According to r²SCAN, rhombohedral AlF$_{3}$ has a static dielectric constant of 4.8. Experimentally, it has a static permittivity of 6.
According to GGA-PBEsol, Th$_{2}$AgSi$_{3}$ in P$\bar{6}$m2, hexagonal has a formation energy of -0.65 eV/atom.
At the r2SCAN, averaged at 300 K level, LuOI in P4/nmm, tetragonal shows a mean hole mass of 0.67 mₑ.
According to r²SCAN, LaVCrB6 in Imm2 has a largest atomic moment of 1.22 μB, a magnetisation of 0.00 T, a size of the spin polarisation at Fermi level of 0.0 % and a lead of parallel spins over the best other order of -20 meV per magnetic atom.
According to r²SCAN, calcite-type AlBO$_{3}$ has a mean linear thermal expansion at 300 K in the full quasi-harmonic approximation by r2SCAN of 5.4 10⁻⁶/K and a share of the other modes' expansion at 300 K that stiffening modes cancel, by r2SCAN of 0.0 %.
At the r2SCAN+rVV10 level, Cs2SrHgSb2 in Pmc21 (temperature: 300) shows a lattice thermal conductivity in its best direction at 300 K by the Boltzmann equation in r2SCAN of 0.66 W/(m K), a mean lattice thermal conductivity with one isotope of each element at 300 K by the Boltzmann equation in r2SCAN of 0.49 W/(m K), a mean width of the phonons, as a share of their frequency, in r2SCAN with dispersion forces at 300 K of 4.6 %, a share of the lattice thermal conductivity that is tunnelling between modes in r2SCAN with dispersion forces at 300 K of 26 %, a share of the heat-carrying phonons' scattering that is by four-phonon collisions at 300 K by the Boltzmann equation in r2SCAN of 11 % and a free path beyond which half of the heat is carried at 300 K by the Boltzmann equation in r2SCAN of 12.1 nm.
At the r²SCAN level, Hf(CN$_{2}$)$_{2}$ in C2/m, monoclinic shows a formation energy of -0.54 eV/atom.
According to r²SCAN, RhPb2 in Fm-3m has a theoretical band gap of 0.00 eV. Experiment gives RhPb2 (C16, I4/mcm) a band gap of 0 eV (a metal, no gap).
At the GGA-PBEsol level, ThB$_{2}$C in Pmma, orthorhombic shows a resistivity at 300 K of a square wire 8 nm wide of 29.0 μΩ cm.
According to r2SCAN+rVV10, from the Fermi surface, B2 ScRu has a mean plasma frequency of 7.70 eV.
According to r2SCAN+rVV10, Na$_{2}$FeGaTe$_{4}$ in I$\bar{4}$2m, tetragonal has a volume of 28.0 Å³/atom.
According to r²SCAN, CaPdSn$_{2}$ in Cmcm, orthorhombic has a resistivity at 300 K of a square wire 8 nm wide in r2SCAN of 29.7 μΩ cm.
At the r2SCAN+rVV10 level, Th$_{2}$SbN$_{2}$ in I4/mmm, tetragonal shows a width of the hyperbolic range of photon energy of 1.15 eV, a chroma C* of 16, a lightness L* of 52, a redness a* of 0.00, a yellowness b* of -16 and a least plasma energy over polarisations of 0.40 eV.
According to r²SCAN, Li$_{2}$ZnAl in Fm$\bar{3}$m, cubic has a share of sunlight that a flat surface absorbs of 22 %, a plasmonic quality −ε1/ε2 at 633 nm of 0.36, a reflectance at 633 nm of 66 %, a transmittance of daylight through a film 10 nm thick of 13 %, a contrast of the reflectance between polarisations at 633 nm of 0 points and a ratio of the second-greatest to the greatest of the three principal plasma energies of 1.
According to r²SCAN, LaNiH$_{4}$ in Cmcm, orthorhombic has a theoretical band gap of 0.00 eV.
At the r²SCAN level, LiTi$_{4}$Si$_{4}$ in Immm, orthorhombic shows a formation energy of -0.54 eV/atom.